DFT results

RPBE//rev-vdW-DF2 run on surface reaction H2* + I* → HI* + H* on the Al-terminated Al3Ta(110) surface (remark: not checked against measurements) finished: reaction energy with each species adsorbed separately = 1.60 eV
rev-vdW-DF2 run on N(CH3)2* → CH3N* + CH3* on Al-terminated γ-TiAl(110) (remark: not checked against measurements) finished: reaction energy with each species adsorbed separately = -0.42 eV
HSE06-D3(BJ)//r2SCAN+rVV10 run on methylated a-SiO2 (SiOCH model) with 2.8 Si-CH3 and 1.4 OH per nm², reaction O-H* + Hf(NMe2)4 → O-Hf(NMe2)3* + HNMe2 (Hf(NMe2)4 = tetrakis(dimethylamido)hafnium) at a full inhibitor layer of acetic acid (bound by AcOH + OH* → C2H3O2* + H2O; 0.7 per nm²), 1.45 nm² cell (remark: not checked against measurements; one patch of a glass that a learned potential made; the slab may have a lower form) finished: reaction energy to the adsorbed products, relative to the separated reactants = -1.58 eV, net reaction energy with reactants and products at infinite separation = -0.94 eV
r2SCAN+rVV10//rev-vdW-DF2 run on the reaction Mo((CH3)3CN)2(N(CH3)2)2* + H* → Mo((CH3)3CN)2(N(CH3)2)* + HN(CH3)2* on Mo(111) (remark: this method puts whole depositions too far uphill) finished: reaction energy with each species adsorbed separately = -1.02 eV
rev-vdW-DF2 run on reaction AlH(acac)* → Al(acac)* + H* on Rh(111), acac: acetylacetonate (remark: this method puts whole depositions too far uphill) finished: reaction energy with each species adsorbed separately = 0.01 eV
r2SCAN+rVV10 run on clean ruthenium (0001) surface, reaction Cl* + H* → HCl (ligand's removal by adsorbed hydrogen; following HCl → Cl* + H*), 1.01 nm² cell (remark: not checked against measurements) finished: E_rxn to fully separated products = 2.62 eV, surface reaction energy excluding product desorption = 2.16 eV, ΔE_des of the gaseous product = 0.46 eV
PBE0-D3(BJ) on r2SCAN+rVV10 geometries run on methylated silica glass (SiCOH) with three Si atoms per methyl group (simulation cell Si30C10O55H30), reaction Si-CH3 + H2O → Si-OH + CH4 of one molecule with one Si-CH3 bond, at one 1.83 Å bond picked for a low transition state, with the attacked Si bonded to 3 O and 1 C, and the leaving C to 3 H and 1 Si at angles of 109°, 111° and 113° to the bond (remark: the same calculation in r2SCAN+rVV10 missed its lab check on reaction energies; the glass is a bond-switching model) finished: ΔEr (free gas + empty glass → reacted glass + free gaseous byproduct, < 0 if favorable) = -1.13 eV
RPBE//rev-vdW-DF2 run on *Al(N(CH3)2)2F → *Al(N(CH3)2)2 + *F on RhAl(110) (Al/Rh termination) (remark: this method puts whole depositions too far uphill) finished: reaction energy with each species adsorbed separately = 0.73 eV
optB88-vdW//rev-vdW-DF2 run on dissociation of adsorbed CH2NH2 into adsorbed CHNH2 and H on Mo/Si-terminated tetragonal MoSi2(110) (remark: not checked against measurements) finished: reaction energy with each species adsorbed separately = 0.27 eV
r2SCAN+rVV10//rev-vdW-DF2 run on SiH3N(CH3)2* -> SiH2N(CH3)2* + H* on RhSi(011) with the MnP structure, Si-terminated, in the b < a < c setting (remark: not checked against measurements) finished: reaction energy with each species adsorbed separately = -0.98 eV
optB88-vdW//rev-vdW-DF2 run on H-transfer step from adsorbed CH3C(CH2)CH3 to the Cu(111) surface, CH3C(CH2)CH3* → CH3C(CH2)CH2* + H* (remark: not checked against measurements) finished: reaction energy with each species adsorbed separately = 0.54 eV
r2SCAN+rVV10 run on H-covered Si(001)-2×1 with unrebonded SB steps, reaction H* + H* → H2(g) (recombinative desorption) at two neighbouring atoms of a step's edge (Si-H and Si-H), 4.73 nm² cell (remark: not checked against measurements) finished: E_rxn to fully separated products = 2.28 eV
rev-vdW-DF2 run on AlHF(ads) → AlF(ads) + H(ads) on NiAl(110) with mixed Al/Ni termination (remark: this method puts whole depositions too far uphill) finished: reaction energy with each species adsorbed separately = -0.18 eV
rev-vdW-DF2 run on SiClF2* dissociation into SiF2* and Cl* on the Si-terminated C49-TiSi2(021) surface (a < c < b) (remark: not checked against measurements) finished: reaction energy with each species adsorbed separately = -0.47 eV
optB88-vdW//rev-vdW-DF2 run on the reaction SiIOC(CH3)(CHC(CH3)(O))* → SiOC(CH3)(CHC(CH3)(O))* + I* on Ni/Si-terminated NiSi(111) (remark: not checked against measurements; the surface itself rearranges) finished: reaction energy with each species adsorbed separately = -0.40 eV
RPBE//rev-vdW-DF2 run on bond scission of adsorbed Al(C2H5)Cl2 that gives AlCl2* and C2H5* on the Al-terminated (110) surface of Al3Ti (remark: this method puts whole depositions too far uphill) finished: reaction energy with each species adsorbed separately = 0.20 eV
r2SCAN+rVV10 run on amorphous Si3N4 with 4.3 NH2 and 4.3 NH per nm², reaction [C2H3O2]* + MoOF4 → F* + [C2H3O2]MoOF3 at a full inhibitor layer of acetic acid (bound by AcOH + NH2* → C2H3O2* + NH3; 4.3 per nm²), less one molecule per cell,, 1.16 nm² cell (remark: not checked against measurements; its edge-sharing tetrahedra may be unusually reactive; one patch of a glass that a learned potential made; the slab has a lower form) finished: reaction energy to the adsorbed products, relative to the separated reactants = -1.16 eV, net reaction energy with reactants and products at infinite separation = -0.36 eV
rev-vdW-DF2 run on formation of surface-bound Al(Me-amd) and CH3CH(CH2)CH3 species from adsorbed Al(CH3CH(CH2)CH3)(Me-amd) on the Al/Ir-terminated IrAl(110) facet, Me-amd: N,N'-dimethylacetamidinate (remark: this method puts whole depositions too far uphill) finished: reaction energy with each species adsorbed separately = -0.11 eV
optB88-vdW//rev-vdW-DF2 run on splitting of chemisorbed CHNH2 into adsorbed CNH2 and a hydrogen adatom on Si-terminated Mo3Si(110) (remark: not checked against measurements) finished: reaction energy with each species adsorbed separately = 0.65 eV
HSE06-D3(BJ)//r2SCAN+rVV10 run on AlN(0001) with 3/4 ML NH2 and 1/4 ML NH3 on the top-layer Al atoms, reaction N-H* + Ru(tmm)(CO)3 → N-Ru(CO)3(tmm·H)* (with one of the surface's NH2 pulled off it and onto the Ru in the product's settled form, so that the unit has no bond to the surface; Ru(tmm)(CO)3 = tricarbonyl(trimethylenemethane)ruthenium), 1.00 nm² cell (remark: not checked against measurements; a product has no bond to the surface, and might desorb; other bonds change too; the polar slab has an unscreened field) finished: E(adsorbed products) − E(separated reactants), with the surface annealed = 1.57 eV
rev-vdW-DF2//r2SCAN+rVV10 run on unpassivated Cu2O(111) surface, ligand transfer O* + NbF5 → O-NbF4* + F*, which hands F to a top Cu atom (originally bonded to 1 O), 1.24 nm² cell (remark: not checked against measurements) finished: reaction energy from the separated reactants to the product = -0.72 eV
rev-vdW-DF2 on r2SCAN+rVV10 geometries run on hydrogenated amorphous silicon carbon nitride (SiCN:H) with 21 at.% H (model composition Si46N32C26H28), reaction Si-C + NH3 → Si-NH2 + H-C of one molecule with one Si-C bond, at one 1.96 Å bond picked for a low transition state, with the attacked Si bonded to 1 H and 3 C, and the leaving C to 4 Si at angles of 87°, 99° and 117° to the bond (remark: the same calculation in r2SCAN+rVV10 missed its lab check on reaction energies; the glass is a bond-switching model; this glass's gap and easiest reactions may be those of defects) finished: overall reaction energy from the free gas molecule and guest-free glass to the product (negative if downhill) = -0.56 eV
HSE06-D3(BJ)//r2SCAN+rVV10 run on NH2/OH/NH-terminated amorphous Si2N2O (1.7, 3.4 and 3.4 groups/nm², respectively), reaction O-[C3H9Si]* + MoO2Cl2 → O-MoOCl2(O[C3H9Si])* at a full inhibitor layer of (dimethylamino)trimethylsilane (bound by SiMe3(NMe2) + H* → SiC3H9* + C2H7N; 2.5 per nm²), less one molecule per cell,, 1.18 nm² cell (remark: not checked against measurements; its edge-sharing tetrahedra may be unusually reactive; one patch of a glass that a learned potential made; the slab has a lower form) finished: reaction energy to the adsorbed products, relative to the separated reactants = -0.43 eV
optB88-vdW//rev-vdW-DF2 run on decomposition SiHF* → SiH* + F* over Si-terminated IrSi(011), indexed with b < a < c (remark: not checked against measurements) finished: reaction energy with each species adsorbed separately = 0.04 eV